DFT results

WPd7 [No. 139], Au_Pd (next to 8 Pd and 4 W), 1 out of 28 by DFT (r2SCAN) -> unit-cell parameter a 3.937 Å, unit-cell edge length c 15.47 Å, average bond length at the dopant site (12 nearest neighbors) 2.752 Å, ΔV_atom/V_atom 0.566 %
TaNb7P8 [Cmm2] by DFT (r2SCAN) -> unit-cell parameter a 6.676 Å, cell length b 6.681 Å, unit-cell edge length c 11.43 Å
CaRuGa2 [No. 166], Co_Ru, 1 out of 8 by DFT (r2SCAN) -> unit-cell parameter a 4.185 Å, unit-cell edge length c 15.76 Å, average bond length at the dopant site (6 nearest neighbors) 2.433 Å, ΔV_atom/V_atom -0.730 %
Ti2Ni-type Hf2Rh by DFT (r2SCAN) -> unit-cell parameter a 12.30 Å [experiment: a = 12.324 Å (Ti2Ni type, X-ray diffraction)]
Ga13Pb2Al10N25 [No. 1], distant dopant pair by hybrid DFT (HSE06) -> unit-cell parameter a 7.806 Å, cell length b 9.558 Å, unit-cell edge length c 9.566 Å, minimum Pb–Pb separation 5.396 Å
Pt3Ag4 [No. 146] by DFT (r2SCAN) -> unit-cell parameter a 7.521 Å, unit-cell edge length c 6.972 Å
CsNiBr3 (cesium nickel tribromide) [No. 194] by DFT (r2SCAN) -> unit-cell parameter a 7.574 Å, unit-cell edge length c 6.269 Å [experiment: a = 7.49 Å (hexagonal, doubled cell with c = 12.48 A)]
Zn4P6N12O [I-43m], Ge substituting for P, 1 in 12 by DFT (r2SCAN) -> unit-cell parameter a 8.064 Å, average bond length at the dopant site (4 nearest neighbors) 1.803 Å, ΔV_atom/V_atom 1.542 %
CaYSe2 [No. 123], Zr_Ca, 1 out of 8 by DFT (r2SCAN) -> unit-cell parameter a 4.101 Å, unit-cell edge length c 5.789 Å, average bond length at the dopant site (6 nearest neighbors) 2.852 Å, ΔV_atom/V_atom -1.228 %
SrAu2AlSn [No. 129] by DFT (r2SCAN) (remark: doubtful: the k-mesh, or the interpolation on it, may be too coarse) -> unit-cell parameter a 4.585 Å
BaMgF4 (barium magnesium fluoride) [No. 63], Cu_Mg, 1 out of 4 by hybrid DFT (HSE06) -> unit-cell parameter a 4.271 Å, cell length b 14.43 Å, unit-cell edge length c 5.688 Å, average bond length at the dopant site (6 nearest neighbors) 2.035 Å, ΔV_atom/V_atom 0.292 %
CsCl-type RhIn [Pm-3m], Si substituting for In, 6.25% Si by DFT (r2SCAN) -> unit-cell parameter a 3.191 Å, average bond length at the dopant site (8 nearest neighbors) 2.598 Å, ΔV_atom/V_atom -1.207 %